Simulation summary

At the HSE06 level, FeCs3O4 [I4/mmm] shows a volumetric mass density of 4.606 g/cm³, an average nearest-neighbour interatomic distance of 2.286 Å, a lattice parameter along the a axis of 6.738 Å, a c-axis length of 8.235 Å and a d_avg (Cs site to first-shell neighbours) of 3.162 Å.